First-principles data

| compound | symmetry | functional | remark | alloy formation enthalpy from the C2/m parent compounds GaS and AlS [meV atom⁻¹] |
|---|---|---|---|---|
| AlGa2S3 | Cm, no. 8 | HSE06+D3(BJ) | doubtful: it includes the strain energy of another functional's geometry | -7.851 |